First-principles data

MnVSe$_{3}$ in P2$_{1}$/m, No. 11, biaxially strained by +2.25% in the (001) plane by rVV10 → magnetic moment 0.00 μB per atom
CuPdFeF6 in P42nm by r2SCAN → magnetic moment 0.38 μB per atom